Simulation summary

Calculations on AuBa2P3Pd4 in P-4m2, no. 115 with AM05 yield a DOS near E_F (about ±0.2 eV) of 0.479 states/eV per atom.
Calculations on TiZr2CrN4 in R3m with HSE yield a DOS near E_F (about ±0.2 eV) of 0.203 states/eV per atom, a spin polarization P close to the Fermi level of -23.77 % and a maximum local spin moment of 2.533 Bohr magnetons.
Calculations on BaIrPb in P4/nmm (at 8 GPa) with LDA yield a DOS near E_F (about ±0.2 eV) of 0.680 states/eV per atom.
With GGA-PBEsol, we obtain for C2TaV2 in P63/mmc, no. 194 a DOS near E_F (about ±0.2 eV) of 0.751 states/eV per atom.